Simulation summary

| formula | symmetry | functional | density of states within about 0.4 eV of the Fermi energy [states/eV per atom] |
|---|---|---|---|
| AuNb3 | #223 | GGA-PBEsol | 1.162 |